Compound, Symmetry, Case, Functional, Remark, Result
La2TaIr3Si4, P-4m2, "Nb_Ta center, 1-in-4 replacement", MS1, -, density of states N(E) averaged over approximately EF ± 0.4 eV 0.572 states/eV per atom
Ti2NbCo3, Imma, "neutral Co_Ti center (12-fold site), 24-site supercell", DFT-LDA, -, density of states N(E) averaged over approximately EF ± 0.4 eV 1.019 states/eV per atom; DOS spin polarization near EF -0.14 %; total magnetization of the cell 1.723 μ_B; maximum site-projected spin moment 0.603 μ_B
Y8Si3Te3Se, R-3m, "neutral Si vacancy, 30-atom cell", r²SCAN, -, density of states N(E) averaged over approximately EF ± 0.4 eV 0.445 states/eV per atom
Sr2PdNi3Sn4, P-4m2, "neutral V_Sn center (site 2 of 3), 30-site supercell", HSEsol, -, density of states N(E) averaged over approximately EF ± 0.4 eV 0.515 states/eV per atom
ZrNbCGe, P-3m1, "neutral Ge-on-Nb antisite, 32-atom cell", SCAN, -, density of states N(E) averaged over approximately EF ± 0.4 eV 0.377 states/eV per atom
Sc5Co2Ag, Fmmm, "Pd_Ag center, 1-in-4 replacement", vdW-DF3-opt1, -, density of states N(E) averaged over approximately EF ± 0.4 eV 0.990 states/eV per atom
YPdZnGe2, I-4m2, "Sb_Ge center, 1-in-10 replacement", rev-vdW-DF2, -, density of states N(E) averaged over approximately EF ± 0.4 eV 0.246 states/eV per atom
2H-niobium(IV) sulfide, P63/mmc, "Cl_S center, 1-in-16 replacement", optB88-vdW, "doubtful: the cells may differ in a second way, such as a distortion that only some of them made, so their differences needn't come from the stated change", density of states N(E) averaged over approximately EF ± 0.4 eV 0.604 states/eV per atom
Nb2Cr3Si, P63/mmc, -, GGA-PBEsol, -, density of states N(E) averaged over approximately EF ± 0.4 eV 0.611 states/eV per atom; GH 123.7 GPa; Young's modulus (Voigt–Reuss–Hill average) 316.9 GPa; C11 403.9 GPa; C12 170.5 GPa; C13 148.1 GPa
Sc2NbB6, P6/mmm, -, GGA-PBEsol, -, density of states N(E) averaged over approximately EF ± 0.4 eV 0.177 states/eV per atom; GH 245.9 GPa; Young's modulus (Voigt–Reuss–Hill average) 548.9 GPa; C11 598.9 GPa; C12 50.21 GPa; C13 103.6 GPa
Mg2ScZn, F-43m, "neutral Sc-on-Mg antisite (next to 4 Mg and 4 Zn), 32-atom cell", HSE, -, density of states N(E) averaged over approximately EF ± 0.4 eV 0.381 states/eV per atom
Hf4Nb2C3N3, P2/m, "neutral V_Hf center (site 1 of 2), 24-site supercell", r²SCAN, -, density of states N(E) averaged over approximately EF ± 0.4 eV 0.261 states/eV per atom
YFeSi, P4/nmm, -, HSE, -, density of states N(E) averaged over approximately EF ± 0.4 eV 0.497 states/eV per atom
LaIrSb, P31m, "neutral V_Sb center, 27-site supercell", r²SCAN, -, density of states N(E) averaged over approximately EF ± 0.4 eV 0.378 states/eV per atom
InB4Sb5, Cm, -, HSEsol, -, density of states N(E) averaged over approximately EF ± 0.4 eV 0.105 states/eV per atom
La3Rh18Ga2Si10, C2, well-separated dopants, HSE, -, density of states N(E) averaged over approximately EF ± 0.4 eV 0.276 states/eV per atom
Pd2AgCu5, I4/mmm, "Au_Cu center (next to 2 Ag, 6 Cu and 4 Pd), 1-in-20 replacement", HSE, -, density of states N(E) averaged over approximately EF ± 0.4 eV 0.232 states/eV per atom
AuAg4Sn, Pm, -, MS-PBEl, -, density of states N(E) averaged over approximately EF ± 0.4 eV 0.255 states/eV per atom
Zr5In2Sn, I4/mcm, -, GGA-PBEsol, -, density of states N(E) averaged over approximately EF ± 0.4 eV 1.138 states/eV per atom
Yb3Si5, P31m, "Ga_Si center (3-fold site), 1-in-15 replacement", BEEF-vdW, -, density of states N(E) averaged over approximately EF ± 0.4 eV 0.392 states/eV per atom
Ir5GaAl4, P4/mmm, "neutral Ir vacancy (site 1 of 3), 40-atom cell", r²SCAN, -, density of states N(E) averaged over approximately EF ± 0.4 eV 0.222 states/eV per atom
skutterudite SrPt4Ge12, -, "Si_Ge center, 1-in-24 replacement", HSE, -, density of states N(E) averaged over approximately EF ± 0.4 eV 0.400 states/eV per atom
InGaAsSb, P4mm, "Ge_As center, 1-in-8 replacement", DFT-LDA, -, density of states N(E) averaged over approximately EF ± 0.4 eV 0.407 states/eV per atom
LaNi4Cu, P-6m2, "Mn_Cu center, 1-in-6 replacement", GGA-PBEsol, -, density of states N(E) averaged over approximately EF ± 0.4 eV 0.971 states/eV per atom; DOS spin polarization near EF -14.08 %; total magnetization of the cell 7.216 μ_B; maximum site-projected spin moment 3.203 μ_B
RuCu2O5, C2/m, "neutral O vacancy (4-fold site), 32-atom cell", r²SCAN, -, density of states N(E) averaged over approximately EF ± 0.4 eV 0.596 states/eV per atom
RhAg8, I4/mmm, "neutral V_Ag center (next to 10 Ag and 2 Rh), 27-site supercell", GGA-PBEsol, -, density of states N(E) averaged over approximately EF ± 0.4 eV 0.505 states/eV per atom
1T-titanium(IV) selenide, -, -, optB88-vdW, -, density of states N(E) averaged over approximately EF ± 0.4 eV 0.346 states/eV per atom
Ti5Ge3, P63/mcm, "Al substituting for Ge, 1 in 12", DFT-LDA, -, density of states N(E) averaged over approximately EF ± 0.4 eV 0.765 states/eV per atom
CoPtAl2, P4/mmm, -, MS1, -, density of states N(E) averaged over approximately EF ± 0.4 eV 0.309 states/eV per atom
LaAgGa2Al, I-4m2, -, optPBE-vdW, -, density of states N(E) averaged over approximately EF ± 0.4 eV 0.304 states/eV per atom
Mo4Cr, I4/m, "neutral V_Mo center, 25-site supercell", HSE03, -, density of states N(E) averaged over approximately EF ± 0.4 eV 0.547 states/eV per atom
Hf2Ta2Se7Te, Pm, "neutral Ta interstitial, 24-atom cell", HSE06+D3(BJ), -, density of states N(E) averaged over approximately EF ± 0.4 eV 0.226 states/eV per atom